Calculated properties

We ran ωB97M-V//ωB97X-D3(BJ) on gaseous Cr(CO)5(SMe2) (name: pentacarbonyl(dimethyl sulfide)chromium) and found that its Cr 3d contribution to the orbital from which the electron is removed in vertical ionisation is 69 %, its O 2p contribution to the orbital from which the electron is removed in vertical ionisation is 15 %, its C 2p contribution to the orbital from which the electron is removed in vertical ionisation is 11 % and its root-mean-square (RMS) radius of the orbital from which the electron is removed in vertical ionization is 1.7 Å.